Calculated properties

DFT (LDA) run on InTi2 [No. 194] finished: mean density of states in a window of roughly ±0.2 eV centred on E_F = 1.387 states/eV per atom